Simulation summary

1. (0001)-oriented α-quartz (SiO₂) with surface fluorine at an areal density of 9.7 atoms/nm², etch step (*O)SiF3 + HF(g) + NH3(g) → *OH + NH3(g) + SiF4(g) (HF breaking the last Si-O back bond, with NH3 as the proton's relay; once the site has reacted with 1 HF), 1.44 nm² cell: HSE06-D3(BJ)//r²SCAN+rVV10 with a ωB97M-V cluster correction (remark: r2SCAN+rVV10 missed its lab check on barriers; a barrierless path may exist) reaction barrier with an intermediate as the reference 0.78 eV, TS energy relative to isolated reactants -0.21 eV, reverse activation barrier with respect to the adsorbed final state 0.93 eV, max(E_later − E_earlier) over all pairs of states on the reaction pathway, desorption included 1.07 eV
2. bare InP(110) facet, reaction H2O → OH* + H* (dissociative adsorption), 1.47 nm² cell: r²SCAN+rVV10 (remark: this method missed its lab check on barriers) activation barrier relative to the adsorbed state 1.41 eV, ETS relative to separated reactants 0.42 eV, reverse barrier height with respect to an intermediate 0.17 eV